Computed values

Q: What does r²SCAN give for the asymmetric 40.5° grain boundary (5 -14 3)/(-5 -13 6) (Σ23) in bcc W?
A: The radius of the largest interstitial hole, to the nearest nucleus is 2.15 Å.

Task: estimate the r2SCAN-D4//PBE0-D3(BJ) result for the gas-phase reaction TaCl5 + H2 → TaHCl4 + HCl (remark: not checked against measurements; the saddle lies below the separated products).
Answer: activation enthalpy at 298 K (one step, from separated reactants) 110.2 kJ/mol

Task: estimate the PBE0-D3(BJ)//ωB97X-D3(BJ) result for the gas-phase ion-pair formation e⁻ + SiI(NMe2)3 → SiI(NMe2)2⁺ + NMe2⁻ + e⁻ (remark: not checked against measurements).
Answer: thermochemical threshold energy at 0 K 9.31 eV

Task: estimate the rev-vdW-DF2 result for SiH(NMe2)3 adsorbed on Ir(111), with a quarter layer of O in fcc hollows (2×2) (coverage 0.98 per nm², reacted: its Si on 1 O, 1 of its N on 1 Ir, rearranged, and in the adsorbate 1 Si-H bond opened and 1 N-H bond formed, and in the surface 3 Ir-O bonds opened and 1 Ir-O bond formed) (remark: not checked against measurements; other products may be lower).
Answer: reactive adsorption energy from the gas (negative if exothermic) -3.29 eV

Task: estimate the HSE06 result for O vacancy near the amorphous Al2O3/amorphous InGaZn4O7 interface (1.9 Å into the amorphous Al2O3 from interface 1, total charge +2, reaction: H in the O vacancy + H on a nearby anion → the vacancy + H2) (remark: one path at one site in one model; the reactants have a lower arrangement; not checked against measurements).
Answer: forward barrier 0.61 eV and reaction energy (final less initial state) 0.09 eV

Q: What does r²SCAN give for O_i in a-In-Ga-Zn-O (In:Ga:Zn = 2:3:1) (charge -2, as an oxide ion, with O bonded to Ga at 1.94 Å, Ga at 1.95 Å, In at 2.18 Å, In at 2.34 Å) (remark: a learned potential made the glass)?
A: The highest harmonic wavenumber of the defect's atoms, with the host held is 591 cm-1 and the Bader charge of that O is -1.32 e.

Q: What does r2SCAN on HSE06 geometries give for the N_{O}-N_{O} complex in zinc oxide (charge +1, spin 1/2, about C1 symmetry, nucleus: O with 4 Zn at 1.92 to 1.98 Å, 3.82 Å from the atom with the most spin) (remark: this charge is never the stable one)?
A: The net spin on the atom (in its Voronoi cell) is 0.018 electrons.

Task: estimate the HSE06 on r2SCAN geometries result for an O atom (bonded to 2 Ga and 1 Zn; 2.88 Å from the defect) at an O vacancy holding one H (charge +1; as H on metal; the missing O was bonded to 3 Ga; nearest metals Ga at 2.0 Å, Ga at 2.4 Å, Ga at 2.5 Å, Ga at 3.1 Å and Zn at 3.5 Å) in amorphous Ga-Zn mixed oxide with a molar Ga-to-Zn ratio of 5:1 (remark: such values missed their lab check; a learned potential made the glass).
Answer: quadrupole coupling C_Q of ¹⁷O 5.34 MHz

Task: estimate the RPBE ΔSCF on r2SCAN+rVV10 geometries result for a C atom (bonded to 3 H and C; one of 4 alike) of intact adsorbed Si(OEt)4 on bare CoSi2(111), ending in a Si-Co-Si trilayer (coverage 0.91 per nm²) (remark: not checked against measurements; the hole is probably overscreened in this small cell).
Answer: core-level C 1s binding-energy shift (relative to C bonded to 3 H and C in gaseous Si(OEt)4, after adding the adsorbate-free surface's work function) -0.16 eV

Q: What does LDA give for polar orthorhombic (Pca21) Hf0.5Zr0.5O2 (Hf16Zr16O64 SQS (one configuration), (001) film strained biaxially by -2%, collective polarization reversal with role reversal of polar and spacer layers) (remark: not checked against measurements)?
A: The switching barrier is 57.0 meV per formula unit and the spontaneous polarization (half the charge switched along c) is 62.1 μC/cm².

Task: estimate the r²SCAN result for an In atom (bonded to 6 O at 2.11 to 2.35 Å) in In-Ga-Zn oxide (amorphous, 2:2:1 metal atomic ratio) (defect-free, melt-quenched sample 3) (remark: such values missed their lab check, which had only other elements; a learned potential made the glass).
Answer: quadrupole coupling C_Q of ¹¹⁵In 178 MHz and field-gradient asymmetry η 0.37

Q: What does scalar-relativistic MP2 give for the N–Cr pair (neutral atoms, isolated) (lowest state found, E(AB) − E(A) − E(B)) (remark: not checked against measurements)?
A: The interaction energy (0.35 Å apart) is 999.5 eV, the interaction energy (0.4 Å apart) is 720.6 eV, the interaction energy (0.45 Å apart) is 527.8 eV, the interaction energy (0.5 Å apart) is 385.5 eV, the interaction energy (0.6 Å apart) is 205.2 eV and the interaction energy (0.7 Å apart) is 107.9 eV.